Computed values

| crystal | space group | system | theory | result |
|---|---|---|---|---|
| Y2Co12P7 (yttrium cobalt phosphide) | P-6, no. 174 | - | r2SCAN | formation energy per atom -0.73 eV per atom |
| Ti3N | Cmmm | - | r2SCAN | V/N 13.7 Å³ per atom |
| FeCN3H6Se2 | P-1, no. 2 | - | r2SCAN+rVV10 | maximum local moment m_max 3.35 μB; spontaneous magnetization 0.00 T; energy gain of the FM state over the most stable alternative spin configuration -546 meV per magnetic atom |
| intermetallic Sc2Mn3Ni | R-3m, no. 166 | (10-14) facet | r2SCAN | surface energy 1.79 J/m² |